formula & symmetry & case & method & result \\
\hline
Sr2SF2 & P-3m1, #164 & (01-11) slab & r2SCAN & surface energy per unit area 0.42 J m-2 \\
CdP2H4 & I-42d, #122 & - & r²SCAN+rVV10 & calculated E_g^dir 3.11 eV \\
Ag2NaRbH4 & I-4, #82 & - & r2SCAN & V/N 15.3 Å³ per atom \\
Rh3Ag/Rh(111) at 200 °C & - & - & PBE & d-band center -1.82 eV; energy of the most favorable exchange with the second layer 0.82 eV; C–O stretching mode of atop-bound CO 2016 cm-1; adsorbate desorption temperature 573 K; θ(CO) 0.50 ML \\